[hybrid DFT (HSE06)] defect complex of an oxygen vacancy and an added sulfur atom near the a-HfO2/a-In2O3 heterointerface, depth in a-HfO2 = 5.4 Å, relative to interface 1 (remark: one site in one model; the defect moves or rebonds away from this site; this method missed its lab check): Fermi contact coupling of 33S at the atom carrying the most spin, charge state +5 = 21.2 MHz
[hybrid DFT (HSE06)] an O vacancy with added S near the interface of amorphous HfO2 on amorphous Al2O3, 0.1 Å into the amorphous Al2O3 from interface 1 (remark: one site in one model; this method missed its lab check): Fermi contact coupling of 33S at the atom carrying the most spin, charge state +1 = 23.9 MHz
[hybrid DFT (HSE06)] an O vacancy with added S near the interface of SiO2 on the polar faces of 4H-SiC, 0.7 Å into the amorphous SiO2 from interface 2, the C face, (000-1), of 4H-SiC against SiO2 (remark: one site in one model; this method missed its lab check): Fermi contact coupling of 33S at the atom carrying the most spin, charge state +1 = 24.3 MHz